DFT results

formula & system & theory & remark & result \\
\hline
amorphous TiSi2O6 & one Ne atom & rev-vdW-DF2 on r2SCAN+rVV10 geometries & not checked against measurements; a learned potential made the glass & median activation energy of permeability for 5 model cells (peak of the lowest-barrier path across the glass, gas-phase reference) 0.53 eV \\
Si(100)-(2×1):H with H–Si–Si–H dimers & surface Si atom (bonded to 3 Si, and to Ni of the adsorbate; 0.1 Å below the adsorbate-free surface's top heavy atom) beside the adsorbed product of the step Si-H* + Ni(acac)2 → Si-Ni(acac)* + Hacac, coverage = 0.85/nm2 & r2SCAN+rVV10 & the product may have lower forms & shortest Si–Si bond length 2.33 Å; longest Si–Si bond length 2.44 Å; Si(surface)-Ni(adsorbate) bond distance 2.11 Å \\
O vacancy near the a-SiO$_{2}$/monolayer-MoS$_{2}$ interface & a-SiO$_{2}$ side, 3.5 Å from interface 2, site with 2 Si nearest neighbors & r2SCAN+rVV10 & one site in one model; one charge is only metastable; includes a wider rearrangement of the stack; not converged with the cell's size; the same calculation in HSE06 missed its lab check & (+1/0) charge transition level above the VBM of monolayer MoS$_{2}$ -0.28 eV \\
antipolar orthorhombic (Pbca) Hf0.5Zr0.5O2 with Ca on 6.25% of the cation sites and compensating vacancies on 3.12% of the O sites & clamped to the polar phase's (111) plane at 0% biaxial strain, in its own lowest orientation, one quasi-random Hf15Zr15Ca2O62 cell & r2SCAN & not checked against measurements & min(a$_{pc}$, b$_{pc}$, c$_{pc}$) 5.035 Å; intermediate axis length of the pseudocubic unit cell 5.121 Å; longest pseudocubic axis 5.271 Å \\